Calculated properties

Within r²SCAN+rVV10, the ligand transfer F* + BCl3 → Cl* + BFCl2, which hands Cl to a top Li atom (originally bonded to 5 F) on (100) facet of LiF (1.18 nm² cell) (remark: this method missed its lab check on barriers; a lower path may exist; the saddle may be that of another motion) is found to have an intrinsic barrier from the adsorbed state of 0.54 eV, a saddle-point energy relative to the separated reactants of -0.27 eV and a reverse barrier (from the adsorbed state) of 0.43 eV.
A defect pair of a S atom occupying an O lattice site and a S atom occupying an O lattice site in monoclinic hafnium dioxide (P21/c, no. 14) (charge +1, spin 1/2, on the O site with 3 Hf at a mean 2.08 Å and the O site with 3 Hf at a mean 2.08 Å, about C1 symmetry, nucleus: Hf with 6 O at 2.04 to 2.25 Å and 1 S at 2.55 Å, 5.09 Å from the atom with the most spin) was studied in DD-PBE0 on HSE06 geometries (remark: this charge is never the stable one), where its ∫(ρ↑ − ρ↓) dV over the atom's Voronoi cell equals 0.067 electrons.
the aqueous reaction Si(NH2)2(OH)-NHSiH3 + F⁻ (Si–N cleavage, SiN_x cluster model) (1 further explicit water, etchant at 1 mol/L, associative path) was studied in DLPNO-CCSD(T)/CBS//B3LYP-D4 plus ωB97M-V/SMD solvation (remark: this method missed its lab check; with so few waters the barrier may be far off; ωB97M-V's Si-N barriers are far below those from measured etch rates), where its effective activation Gibbs energy at 25 °C (maximum rise above the lowest preceding minimum, reactants included) equals 47.3 kJ/mol and its base-10 logarithm of the per-bond Eyring rate in s⁻¹ at 25 °C and an etchant concentration of 1 mol L⁻¹ equals 4.5.
Within harmonic transition-state theory on optB88-vdW//rev-vdW-DF2, the splitting of surface-bound IrO into adsorbed iridium and oxygen atoms on Ir(100) (remark: the same calculation in rev-vdW-DF2 missed its lab check on barriers; a much lower path may exist) is found to have a 200 °C forward rate constant, log10(k/s⁻¹) of -4.5, a 300 °C forward rate constant, log10(k/s⁻¹) of -1.5, a 400 °C forward rate constant, log10(k/s⁻¹) of 0.6 and a log10 of the reverse rate constant in s⁻¹ at 300 °C, per site at unit coverages of 6.1.
Within rev-vdW-DF2, the band of the O-H stretch of OH bonded to Hf and Si (one mode per cell) at the reacting site before the step O-Hf(OMe)3* + H2O → O-Hf(OH)(OMe)2* + MeOH (earlier: Hf(OMe)4 monomer binds at O-H and loses OMe as MeOH) on SiO2(101) (α-cristobalite, 4.9 single silanols/nm²) (1.6 nm² cell) (remark: such values missed their lab check in r2SCAN+rVV10) is found to have a harmonic vibrational frequency of 3567 1/cm.
Within r²SCAN+rVV10//rev-vdW-DF2, the elementary step HfI4* → HfI3* + I* at the Hf/N-terminated (100) surface of HfN (remark: this method puts whole depositions too far uphill) is found to have a reaction energy E_rxn, non-interacting separate adsorbates of 0.30 eV.
Within r²SCAN, substitutional Nb on the W site in amorphous W4N (mean over sites) (remark: not checked against measurements; a learned potential made the glass; only 2 sites gave a value; sites were chosen for an easy hop of the host's atom) is found to have a dopant–vacancy pair binding energy, adjacent W vacancy, positive if attractive of 0.16 eV and a vacancy-hop activation energy relative to W self-diffusion (migration barrier difference minus binding energy) of -0.80 eV.
Within ωB97M-V without VV10//ωB97X-D3(BJ), gaseous Ti(tBu)(OMe)3 (name: (tert-butyl)trimethoxotitanium) (remark: not checked against measurements) is found to have a mean static electronic polarizability volume α′ of 21.6 Å³.
Within optB88-vdW//rev-vdW-DF2, the reaction 5 MoCl5(g) + 37 SiHCl3(g) → Mo5Si3(s) + 34 SiCl4(g) + 37/2 H2(g) (remark: this method missed its lab check, putting depositions too far uphill) is found to have an electronic energy change of the reaction, ΔE of -16.28 eV, a ΔG at 200 °C with each gas at 1 bar of -18.97 eV, a ΔG at 300 °C with each gas at 1 bar of -19.38 eV and a ΔG at 400 °C with each gas at 1 bar of -19.80 eV.
The Au interstitial in zinc-blende indium(III) phosphide (F-43m, no. 216) (charge +1, no free-carrier scattering, 1e20 defects/cm³) was studied in HSE06 (partly with r²SCAN force constants) + T-matrix and Boltzmann transport (remark: the same calculation in r2SCAN missed its lab check on dopants that give free carriers; the defect's scattering is probably a little low; rough, as an atom is too loosely held to be harmonic), where its average inverse relaxation time for phonon-defect scattering at 0.5 THz equals 0.30 ns⁻¹, its average inverse relaxation time for phonon-defect scattering at 1 THz equals 57 ns⁻¹, its average inverse relaxation time for phonon-defect scattering at 1.5 THz equals 86 ns⁻¹, its average inverse relaxation time for phonon-defect scattering at 2 THz equals 77 ns⁻¹ and its average inverse relaxation time for phonon-defect scattering at 3 THz equals 89 ns⁻¹.
Within LAK on r²SCAN geometries, an In atom (bonded to 5 O at 2.06 to 2.19 Å) in amorphous In-Zn oxide (In:Zn = 1:1) (defect-free, quenched sample 7) (remark: such values missed their lab check, which had only other elements; a learned potential made the glass; the sign means little, as η is near 1) is found to have a ¹¹⁵In NQCC (C_Q) of -76 MHz.
Within GGA-PBEsol, the band of the C-H stretch of CH2 bonded to two Mo and N (the lower in wavenumber of 2 such; one mode per cell) at the reacting site after the step NMe2* → MeN=CH2* + H* (earlier: NMe2 is adsorbed alone) on bare Mo(110) (1.1 nm² cell) (remark: such values missed their lab check in r2SCAN+rVV10; the product may have lower forms) is found to have a harmonic vibrational frequency of 2238 1/cm.
Within r²SCAN on HSE06 geometries, a F atom occupying an O lattice site in zircon (ZrSiO4) (charge 0, spin 1/2, about Cs symmetry, nucleus: Zr with 8 O at 2.12 to 2.31 Å, 3.63 Å from the atom with the most spin) (remark: not checked against measurements; this charge is never the stable one) is found to have a quadrupole interaction constant eQV_zz/h for zirconium-91 of -23.0 MHz.
Within r²SCAN+rVV10, one Ca atom on free-standing monolayer 1T-HfSe2 with one Se vacancy in the upper face (at the transition state for passing through) (remark: the spin state depends on the k-mesh) is found to have a Hirshfeld spin moment of Ca of 0.05 μB and a M_tot of 2 μB.
Within harmonic transition-state theory on RPBE//rev-vdW-DF2, the reaction SiH2I2* → SiH2I* + I* on Si-terminated tetragonal MoSi2(112) precovered with 14.5 F per nm² (1.24 nm² cell) (remark: the surface itself rearranges; an adsorbed state may be short-lived; the layer has a lower arrangement that the search missed; the layer rearranges into a higher form than its reference, and a lower one may exist; may include a further rebuilding of the surface; only an estimate, as no saddle converged; the reactant is unbound in this method, so this means little) is found to have a 200 °C forward rate constant, log10(k/s⁻¹) of -47.9, a 300 °C forward rate constant, log10(k/s⁻¹) of -37.5 and a 400 °C forward rate constant, log10(k/s⁻¹) of -30.1.
single Bi atom on free-standing monolayer 1H-WS2 with one S of the top layer substituted by O (at the transition state for passing through) was studied in r²SCAN+rVV10, where its z − z_mid, with z_mid the mid-plane of the sheet equals -0.75 Å, its net atomic charge of Bi from Bader analysis equals 0.82 e, its Hirshfeld spin moment of Bi equals 0.11 μB, its M_tot equals 1 μB, its nearest-neighbour Bi–O distance equals 2.25 Å and its nearest-neighbour Bi–S distance equals 2.45 Å.
A Ga atom (neighbours O at 1.79, 1.85, 1.86 and 1.99 Å; nearest metal Ga at 2.84 Å; 2.8 Å from the defect) at an O vacancy (charge +2; the missing O was bonded to 3 Ga; nearest metals Ga at 1.8 Å, Ga at 2.1 Å, Ga at 2.8 Å, In at 3.1 Å and Ga at 3.5 Å) in amorphous ternary oxide containing indium and gallium in a mole ratio of 1 to 2 was studied in LAK ΔSCF on r²SCAN geometries (remark: not checked against measurements; a learned potential made the glass; without the cell's charged background, about 0.2 eV higher per unit of positive charge), where its Ga 2p binding energy relative to the average for gallium in the defect-free film equals 0.00 eV.
Within a mean-field microkinetic model on rev-vdW-DF2 (worse than guessing on published processes), thermal ALD of NiSi2 on Si-terminated NiSi2(111) from Ni(CH2CHCH2)Cp, then SiCl4, then H2 (doses: 10 Pa for 2 s then 100 Pa for 10 s then 100 Pa for 10 s, with 5 s purges) (remark: this model missed its lab check; growth from the precursor alone may be false; the model has no sink for the precursor's carbon, so any that stays limits growth; saturation is unsure, as dense layers rebuild the surface; no growth of NiSi2; that may be false, as this functional puts deposition too far uphill) is found to have a net per-cycle Ni growth at 100 °C of 0.011 atoms/nm² and a net per-cycle Si growth at 100 °C of 0.00 atoms/nm².
Within DLPNO-CCSD(T)/CBS//B3LYP-D4 plus ωB97M-V/SMD solvation, the aqueous cleavage of the Si-H bond of SiH(SiH3)(OH)-H (a cluster model of silicon) by OH⁻ (3 further explicit waters, etchant at 1 mol/L, associative path) (remark: this method missed its lab check; in ωB97M-V/SMD it lies below a neighboring minimum, so is no barrier from that side) is found to have a ΔG(TS3, H transfer) vs. separated reactants at 25 °C of 19.5 kJ/mol.
A Zn atom (bonded to 4 O; 3.55 Å from the defect) at interstitial H (charge -1; as H on metal; nearest metals Zn at 1.7 Å, In at 1.9 Å, Zn at 2.2 Å, Zn at 3.3 Å and In at 3.5 Å) in amorphous In-Ga-Zn-O (In:Ga:Zn = 5:1:6) was studied in LAK on r²SCAN geometries (remark: such values missed their lab check; a learned potential made the glass; usually not the lowest form at this charge), where its C_Q(⁶⁷Zn) equals -19.0 MHz.
Within PBEsol on r²SCAN geometries, vacancy-mediated Hf diffusion in trigonal niobium subnitride (P-31m, no. 162) (on Nb's site, paired with a vacancy of Nb, rich limits set by the pure elements or spontaneous vacancies, ignoring other compounds) (remark: the same calculation in r2SCAN missed its lab check; diffusion in real samples may be far faster) is found to have an activation energy for diffusion including vacancy formation in the niobium-rich limit of 6.38 eV and an activation energy for diffusion including vacancy formation in the nitrogen-rich limit of 4.77 eV.
the reaction AlH(CH3)2* → AlH(CH3)* + CH3* on Al/Ir-terminated IrAl(110) precovered with 3.9 Al per nm² (1.02 nm² cell) was studied in rev-vdW-DF2 (remark: the saddle is mainly another motion than the bond's breaking), where its Al–C distance in the transition state, breaking bond equals 2.07 Å, its rigid-slab imaginary frequency at the first-order saddle point, given as a positive number equals 123 1/cm and its zero-point energy correction to the forward activation energy equals -0.03 eV.
Within transition-state theory on r²SCAN+rVV10, a single Co adatom on Cu(100) with Bi in a quarter of its top layer (remark: not checked against measurements; the adatom is metastable, as it's lower once it enters or rearranges the surface; the added element's arrangement is assumed) is found to have a single-path hopping rate in the most favorable direction at 25 °C of 95000 s⁻¹, a single-path hopping rate in the most favorable direction at 100 °C of 3.1e+06 s⁻¹, a single-path hopping rate in the most favorable direction at 250 °C of 1.6e+08 s⁻¹ and a single-path hopping rate in the most favorable direction at 400 °C of 1.5e+09 s⁻¹.
a ferroelectric Pca2_1 ZrO2(001) film sandwiched between W(110) electrodes under short-circuit conditions (8 cation planes thick, bcc W strained to fit the film, abrupt single-domain model, polarization counted from cubic fluorite, with 1/2 O added for each outermost cation at its top interface, polarized toward the top interface) was studied in r²SCAN+rVV10 (remark: not checked against measurements), where its P_⊥(mid-film)/P_⊥(bulk) equals 93 %.
Within r²SCAN with half a core hole, an O atom (neighbours Zn at 1.98 Å (which has 4 O), In at 2.05 Å (4 O), In at 2.07 Å (5 O); 2.35 Å from the defect) at an O vacancy (charge +2; the missing O was bonded to 2 In and 2 Zn; nearest metals In at 2.4 Å, In at 2.5 Å, Zn at 2.6 Å, Zn at 2.6 Å and Zn at 3.4 Å) in amorphous ternary oxide containing indium and zinc in a mole ratio of 1 to 5 (remark: such values missed their lab check; a learned potential made the glass) is found to have an O K-edge absorption onset shift relative to the same atom without the defect of 0.02 eV and an E_centroid(with defect) − E_centroid(without defect) for the same atom's O K-edge absorption of -0.14 eV.
A C atom (bonded to H and 2 C, and to Ru of the surface; one of 5 alike) of intact adsorbed NiCp2 on clean (110) surface of RuAl (coverage 1.00 per nm²) was studied in r²SCAN on r²SCAN+rVV10 geometries (remark: partly dissociated, with a bond stretched by over 18%), where its atoms-in-molecules (AIM) charge on C in the ground state equals -0.26 e, its q_Bader(C) with the core hole (hole charge included) equals -1.20 e, its adsorbate Bader electron gain in the core-hole state (overstates charge transfer) equals 0.90 and its initial-state C 1s CLS range over like atoms (max − min) equals 0.59 eV.
Within HSE, a defect pair of a native O interstitial and a Ge atom occupying a La lattice site in A-lanthanum(III) oxide (charge 0, spin 1/2, about C1 symmetry, nucleus: O with 1 O at 2.19 Å and 5 La at 2.49 to 2.88 Å, with the most spin) (remark: this charge is never the stable one) is found to have an isotropic ¹⁷O hyperfine constant A_iso of -88.2 MHz, a uniaxial hyperfine constant b of the oxygen-17 nucleus (A∥ = a + 2b) of -87.6 MHz, an electric quadrupole interaction constant eQV_zz/h of O-17 of -9.37 MHz, an EFG asymmetry (V_xx − V_yy)/V_zz of 0.08, a ∫(ρ↑ − ρ↓) dV over the atom's Voronoi cell of 0.571 electrons and a s contribution to the site's PAW-sphere spin magnetisation of 0.015 electrons.
solid Ga(C13H25N2)(C4H9)2 (C13H25N2 has SMILES CC(=CC(C)=NC(C)(C)C)[N-]C(C)(C)C, C4H9 has SMILES [CH2-]C(C)C) (molecular crystal, space group P21/c, 4 formula units per primitive cell, hypothetical packing copied from the Al analogue) was studied in r²SCAN-D4//rev-vdW-DF2 (remark: the same calculation in rev-vdW-DF2 missed its lab check on differences between like compounds), where its sublimation energy excluding zero-point and thermal contributions equals 119.6 kJ/mol, its ΔH_sub(298 K) estimated as ΔE_static − 2RT equals 114.6 kJ/mol and its change in D4 dispersion energy on sublimation (static, gas minus crystal) equals 85.5 kJ/mol.
Within LAK on r²SCAN geometries, a Ga atom (bonded to 4 O; to 5 O without the defect; 2.47 Å from the defect) at an O vacancy holding one H (charge +1; as H on metal; the missing O was bonded to 2 Ga and 1 Zn; nearest metals Zn at 1.9 Å, Ga at 2.0 Å, Ga at 2.5 Å, Ga at 3.1 Å and Ga at 3.2 Å) in amorphous ternary oxide containing gallium and zinc in a mole ratio of 2 to 1 (remark: such values missed their lab check; a learned potential made the glass) is found to have a ⁷¹Ga quadrupole coupling constant (C_Q) of 6.6 MHz.
One impact of a neutral 25 eV Cl atom on Si(100)-(2×1), with one F on each dimer atom (incident along the normal, on a line that passes 1.31 Å from Si 2.5 Å below the top and 0.63 Å from Si 3.9 Å below the top, slab at 0 K) was studied in r²SCAN (remark: not checked against measurements; not converged with the k-mesh; one trajectory, not a mean), where its lasting ΔE: relaxed slab with Cl and whatever it lost, at rest, minus pristine slab and free Cl equals 3.08 eV.
the aqueous equilibrium [Zn(H2O)6]²⁺ + C10H8N2 ⇌ [Zn(C10H8N2)(H2O)4]²⁺ + 2 H2O (ligand, in any protonation state: 2,2′-bipyridine) was studied in ωB97M-V/C-PCM//B3LYP-D4 with no outer waters (remark: the same calculation in ωB97M-V/SMD missed its lab check), where its decadic logarithm of the complexation constant at 25 °C equals 11.1.
Within CCSD(T)//ωB97X-D3(BJ), the gas-phase dissociative electron attachment e⁻ + TeH(NHtBu) → Te(NHtBu)⁻ + H (remark: not checked against measurements) is found to have a thermochemical threshold at 0 K of 0.93 eV.